Computed values

We ran PBEsol on TaTi$_2$C$_3$ [P-3m1, no. 164] and found that its resistivity times mean free path, ρλ (along c) is 10.79 10⁻¹⁶ Ω m².
We ran PBEsol on Ni$_2$Ga$_3$ [P-3m1, no. 164] and found that its resistivity times mean free path, ρλ (along c) is 17.48 10⁻¹⁶ Ω m².
When Hf$_2$TiCN$_2$ [P-3m1, no. 164] (fixed Hf$_2$ZrCN$_2$ cell) is calculated with PBEsol, the resistivity times mean free path, ρλ (along c) is 12.09 10⁻¹⁶ Ω m².
We ran r²SCAN on ε-TaN [P-62m, no. 189] and found that its resistivity times mean free path, ρλ (along c) is 39.12 10⁻¹⁶ Ω m².